Computed values

With transition-state theory on ωB97M-V//r2SCAN+rVV10 with a CCSD(T) cluster correction, we obtain for the reaction SiH2Cl2(g) + Cl* → H* + SiHCl3(g) (exchange with a surface group; the two bonds swap partners) at a surface Ge atom on Cl-passivated Ge(001)-(2×1) (2.56 nm² cell) (remark: not checked against measurements) a log10 of the number of barrier crossings per second per free site from the gas at 1 Torr, 300 °C of -9.9, a log10 of the number of barrier crossings per second per free site from the gas at 1 Torr, 400 °C of -8.2, a log10 of the number of barrier crossings per second per free site from the gas at 1 Torr, 500 °C of -7.0, a lg(k/s⁻¹), adsorbed state → TS, at 300 °C of -0.8, a lg(k/s⁻¹), adsorbed state → TS, at 400 °C of 1.1 and a lg(k/s⁻¹), adsorbed state → TS, at 500 °C of 2.5. With a mean-field microkinetic model on optB88-vdW//rev-vdW-DF2 (worse than guessing on published processes), we obtain for thermal ALD of Ir on Ir(111) from IrH(PF3)4, then NH3 (doses: 10 Pa for 2 s then 100 Pa for 10 s, with 5 s purges) (remark: this model missed its lab check; near this end, growth that counts as self-limited may still rise with the dose) an upper temperature limit of the ALD window (scanned from 50 to 400 °C) of 250 °C.